formula & case & functional & remark & result \\
\hline
Mo(110)-(2×1)-O (θ = 1/2, 3-fold hollow sites) & C atom (in C12H27HfO3; bonded to O and 3 C; one of 3 alike) of reacted Hf(OtBu)4 (split into C12H27HfO3 (on O) and C4H9O (on Mo)), surface coverage 0.55 nm⁻² & r²SCAN ΔSCF on r²SCAN+rVV10 geometries & not checked against measurements; other products may be lower & core-level C 1s binding-energy shift (relative to C bonded to O and 3 C in gaseous Hf(OtBu)4, after adding the adsorbate-free surface's work function) -0.35 eV; initial-state part of the C 1s shift (relative to C bonded to O and 3 C in gaseous Hf(OtBu)4, after adding the adsorbate-free surface's work function) 0.93 eV; final-state (screening) part of the C 1s shift (relative to C bonded to O and 3 C in gaseous Hf(OtBu)4, after adding the adsorbate-free surface's work function) -1.28 eV \\
slab of Al0.25Ga0.75N with Si3N4-covered polar faces & N atom (bonded to 2 H at 1.03 to 1.04 Å, 1 Si at 1.79 Å and 1 Ga at 1.99 Å; bonded to the added H; 1.2 Å into the amorphous Si3N4 from the interface at the metal face (0001) of Al0.25Ga0.75N) at interstitial H (charge +1; 1.8 Å into the amorphous Si3N4 from the interface at the metal face (0001) of Al0.25Ga0.75N) in a stack & HSE & one small model of the interface; includes a wider rearrangement of the stack; a bond of the stack has broken & intrinsic-atomic-orbital (IAO) charge of N (ground state) -0.81 e \\